Calculated properties

LiNbPtZn [F-43m, No. 216] / WC / effective mass of electrons 0.20 m_0
tetragonal perovskite cesium strontium chloride / r²SCAN / lowest zone-center optical phonon frequency (negative if imaginary) 10.85 1/cm / average high-frequency dielectric constant 2.484 / zero-frequency electronic refractive index (directional average) 1.576 / n_e − n_o 0.012
CaHfO3 (calcium hafnate) [R-3, No. 148] / r²SCAN / theoretical electronic band gap 5.65 eV
Ta2Nb2Mn [Fmmm, No. 69] / AM05 / average DOS within approximately ±0.4 eV of the Fermi level 0.912 states/eV per atom
CdPtSn2O6 [Cmmm, No. 65], +1.5% uniaxial strain along [001] / r²SCAN / longest O–X distance (X = first-shell neighbor) 2.356 Å / mean transverse normal strain -0.361 %
GdYBi [I4/mmm, No. 139] / HSE06 / average DOS within approximately ±0.4 eV of the Fermi level 0.565 states/eV per atom / spin polarization ratio near the Fermi energy 4.45 % / maximum site-projected spin moment 7.747 μB
1T-HfS2 [P-3m1], +1.5% biaxial strain in the (0001) plane, other dimensions held / rev-vdW-DF2 / elastic strain energy 4.810 meV/atom / average in-plane stress (tensile positive) 2.426 GPa
AgHfPO5 [C2/c, No. 15] / PBEsol / volume 13.2 Å³ per atom
SrCuAsF [P4/nmm], +1.12% shear strain between [100] and [001] / HSE06 / theoretical electronic band gap 0.00 eV
Sc2PdZn [Immm, No. 71] / r²SCAN / cell parameter a 4.687 Å / lattice parameter b 4.688 Å / lattice constant c 6.619 Å / mass per unit volume 5.977 g/cm³ / mean nearest-neighbour distance 2.869 Å / mean Sc–neighbor distance (8 nearest neighbors) 2.869 Å
K2NiF4-type dicalcium silicate, +2% biaxial strain in the (100) plane / optB86b-vdW / lowest zone-center optical phonon frequency (negative if imaginary) 187.9 1/cm
Al2B3N5 [I-4m2, No. 119], +2% biaxial strain in the (100) plane, other dimensions held / PET-MAD-S 1.6 (machine-learned potential) / elastic strain energy 13.88 meV/atom / average in-plane stress (tensile positive) 14.17 GPa